Zn_3 adsorbed on 4H-SiC(0001) precovered with 1 ML of H (one atop each topmost Si), lowest in energy among the heaped or upright isomers by r²SCAN+rVV10 (remark: the heaped form may be barely stable, or a saddle) => shortest Zn-Zn distance within the cluster 2.70 Å, shortest distance to a surface H atom 2.97 Å, net Bader charge on the cluster 0.04 e, net Hirshfeld spin moment on the cluster 0.0 μB, adhesion energy against the free cluster frozen in this shape (positive if bound) 0.22 eV
Zn_5/NiAl(110) (clean surface), most stable of the structures adsorbed flat by r²SCAN+rVV10 (remark: the flat form isn't level) => shortest Zn-Zn distance within the cluster 2.50 Å, shortest distance to a surface Ni atom 2.43 Å, net Bader charge on the cluster 0.00 e, net Hirshfeld spin moment on the cluster 0.0 μB, adhesion energy against the free cluster frozen in this shape (positive if bound) 7.31 eV